N diffusion into the Si-terminated hexagonal MoSi$_2$(10$\bar{1}$1) surface (the most weakly bound atom of an adsorbed layer of 5.6 N atoms/nm² (4 per cell), with the others left on the surface, from its most stable site on the surface to that up to 2.15 Å deep) was studied in rev-vdW-DF2 + harmonic transition-state theory (remark: not checked against measurements; the layer reconstructs the surface, and other reconstructions may be lower; metastable, as a structure with another adatom moved lies lower; a whole plane shifted sideways, so it may depend on the slab's size; a lower route may have been missed; the saddle leads to a state with another adatom moved), where its decimal logarithm of the rate constant k in reciprocal seconds at 200 °C equals -2.5, its decimal logarithm of the rate constant k in reciprocal seconds at 300 °C equals 0.2 and its decimal logarithm of the rate constant k in reciprocal seconds at 400 °C equals 2.1. N out-diffusion at the stepped Ir(211) surface (the most weakly bound atom of an adsorbed layer of 5.5 N atoms/nm² (4 per cell), with the others left on the surface, from its most stable site 2.15 to 4.3 Å deep to that up to 2.15 Å deep) was studied in rev-vdW-DF2 + harmonic transition-state theory (remark: not checked against measurements), where its decimal logarithm of the rate constant k in reciprocal seconds at 200 °C equals -4.2, its decimal logarithm of the rate constant k in reciprocal seconds at 300 °C equals -1.1 and its decimal logarithm of the rate constant k in reciprocal seconds at 400 °C equals 1.0. Within RPBE + harmonic transition-state theory on rescaled rev-vdW-DF2 geometries and vibrations, inward migration of F at the Si-terminated t-WSi$_2$(112) surface (the most weakly bound atom of an adsorbed layer of 4.8 F atoms/nm² (4 per cell), with the others left on the surface, from its most stable site on the surface to that up to 2.15 Å deep) (remark: not checked against measurements; the saddle leads to a state with another adatom moved) is found to have a decimal logarithm of the rate constant k in reciprocal seconds at 200 °C of -44.3, a decimal logarithm of the rate constant k in reciprocal seconds at 300 °C of -34.5 and a decimal logarithm of the rate constant k in reciprocal seconds at 400 °C of -27.6. Within RPBE + harmonic transition-state theory on rescaled rev-vdW-DF2 geometries and vibrations, inward diffusion of O at the Ru(10-10) surface (the most weakly bound atom of an adsorbed layer of 4.3 O atoms/nm² (3 per cell), with the others left on the surface, from its most stable site on the surface to that up to 2.15 Å deep) (remark: not checked against measurements; rough, as the saddle is mainly a motion of other atoms; the saddle leads to a state with another adatom moved) is found to have a decimal logarithm of the rate constant k in reciprocal seconds at 200 °C of -23.2, a decimal logarithm of the rate constant k in reciprocal seconds at 300 °C of -16.8 and a decimal logarithm of the rate constant k in reciprocal seconds at 400 °C of -12.3. in-diffusion of F at Si/Ti-terminated C54-TiSi$_2$(131) (axes a < b < c, the most weakly bound atom of an adsorbed layer of 5.4 F atoms/nm² (4 per cell), with the others left on the surface, from its most stable site on the surface to that up to 2.15 Å deep) was studied in rev-vdW-DF2 + harmonic transition-state theory (remark: not checked against measurements; the saddle leads to a state with a displaced host atom), where its decimal logarithm of the rate constant k in reciprocal seconds at 200 °C equals -14.0, its decimal logarithm of the rate constant k in reciprocal seconds at 300 °C equals -9.4 and its decimal logarithm of the rate constant k in reciprocal seconds at 400 °C equals -6.1. Within r²SCAN+rVV10 + harmonic transition-state theory on rescaled rev-vdW-DF2 geometries and vibrations, outward migration of nitrogen at Mo(111) (the most weakly bound atom of an adsorbed layer of 9.7 N atoms/nm² (5 per cell), with the others left on the surface, from its most stable site 2.15 to 4.3 Å deep to that up to 2.15 Å deep) (remark: not checked against measurements; the layer reconstructs the surface, and other reconstructions may be lower; a whole plane shifted sideways, so it may depend on the slab's size; the saddle leads to a state with another adatom moved) is found to have a decimal logarithm of the rate constant k in reciprocal seconds at 200 °C of 2.3, a decimal logarithm of the rate constant k in reciprocal seconds at 300 °C of 4.2 and a decimal logarithm of the rate constant k in reciprocal seconds at 400 °C of 5.5. The reaction Si-O + HCl → Si-Cl + H-O of one molecule with one Si-O bond in B-doped silica glass with B/Si = 4/15 (simulated as Si$_{30}$B$_8$O$_{72}$) (at one 1.62 Å bond picked as typical, with the attacked Si bonded to 4 O, and the leaving O to 2 Si at an angle of 130° to the bond) was studied in transition-state theory on r²SCAN+rVV10 (remark: not checked against measurements; the glass is a bond-switching model; may be several orders of magnitude too high; the highest of 2 saddles; rough, as the saddle's unstable mode wasn't resolved; no tunnelling or back reaction), where its log10 rate coefficient (s⁻¹, molecule already at the bond, 25 °C) equals -4.3 and its log10 of the rate in s⁻¹, normalized per bond, at the equilibrium gas loading for 1 bar and 25 °C equals -22.8. Within transition-state theory on r²SCAN+rVV10, the reaction Si-O + CH3OH → Si-OCH3 + H-O of one molecule with one Si-O bond in amorphous silicon oxycarbide with 9% C and no H (modelled as Si42C10O64) (at one 1.67 Å bond picked as typical, with the attacked Si bonded to 3 O and 1 C, and the leaving O to 2 Si at an angle of 131° to the bond) (remark: not checked against measurements; the glass is a bond-switching model; other bonds change too; may be several orders of magnitude too high; includes the molecule's move from another atom, where it may react more easily; no tunnelling or back reaction) is found to have a log10 rate coefficient (s⁻¹, molecule already at the bond, 25 °C) of -28.6.